Crystal & Symmetry & Functional & Calculated energy gap [eV] \\
\hline
Hf$_3$BN$_2$ & Immm & HISS+SOC & 0.0 \\